First-principles data

Within SCAN+rVV10, Sn substituting for Al in HfAlC<sub>2</sub> (P4/mmm) (1 of 8 replaced) is found to have a density of states within about 0.4 eV of the Fermi energy of 0.486 states/eV per atom. Within HSEsol, a (010) slab of Cu<sub>2</sub>ZnSiSSe<sub>3</sub> (Cm) (3.8 Å thick) is found to have a theoretical bandgap energy of 2.91 eV. The (010) surface of Ru2Co3Ni2 (Cm) (3.6 Å film) was studied in DFT (r2SCAN) (remark: doubtful), where its surface energy γ equals 2.47 J m⁻². Within PET-MAD-S 1.6 (machine-learned potential), the (10-10) surface of Fr2BiF6 (P-3m1) (11.4 Å film) is found to have a surface energy γ of 0.57 J m⁻². Within DFT (PBEsol), a (100) slab of Hf<sub>2</sub>IrSi<sub>2</sub> (Immm) (5.6 Å thick) is found to have a density of states within about 0.2 eV of the Fermi energy of 0.634 states/eV per atom. Within DFT (PBEsol), TaAu2Cu (P4/mmm) is found to have a density of states within about 0.2 eV of the Fermi energy of 0.532 states/eV per atom, a Fermi velocity averaged over the Fermi surface of 6.454 10⁵ m/s, a G<sub>H</sub> of 55.35 GPa, an isotropic Young's modulus in the Voigt–Reuss–Hill (VRH) scheme of 151.4 GPa, a C11 of 242.5 GPa and a C12 of 151.9 GPa. B2 ruthenium aluminide (Pm-3m) was studied in optB88-vdW, where its density of states within about 0.4 eV of the Fermi energy equals 0.790 states/eV per atom. A (010) slab of Ti<sub>2</sub>VSi<sub>2</sub>Ge (Cmmm) (12.8 Å thick) was studied in r2SCAN+rVV10, where its surface energy γ equals 1.31 J m⁻². An atomically thin sheet of PH<sub>4</sub>Br (phosphonium bromide) (P4/nmm) (3 monolayers) was studied in HSE06+D3, where its CBM depth below vacuum equals 3.22 eV. A (100) slab of LiO<sub>3</sub> (lithium ozonide) (Imm2) (4.1 Å thick) was studied in DFT (LDA) (remark: doubtful: it includes the strain energy of another functional's geometry), where its surface energy γ equals 0.48 J m⁻². La substituting for Y in YScCu<sub>2</sub>O<sub>2</sub>Se<sub>2</sub> (P4mm) (1 of 4 replaced) was studied in r2SCAN+SOC, where its theoretical largest gap near E<sub>F</sub> equals 1.234 eV and its theoretical occupied-unoccupied gap equals 1.234 eV. A (010) slab of SrSnS<sub>2</sub> (P2<sub>1</sub>/m) (6.2 Å thick) was studied in DFT (r2SCAN), where its theoretical bandgap energy equals 0.80 eV. Within r2SCAN+rVV10, Sr<sub>2</sub>TeBr<sub>2</sub> (P-3m1) is found to have a theoretical bandgap energy of 3.26 eV. The (100) surface of Ir2Si (Pnma) (7.9 Å film) was studied in DFT (LDA), where its density of states within about 0.2 eV of the Fermi energy equals 0.769 states/eV per atom. Within PET-MAD-S 1.6+D3(BJ) (machine-learned potential), ordered ZrS<sub>0.2</sub>Se<sub>1.8</sub> (Cm) is found to have a bulk modulus of 36 GPa. Within DFT (PBEsol), the (100) surface of TiVC (I-4m2) (8.2 Å film) is found to have a surface energy γ of 2.27 J m⁻².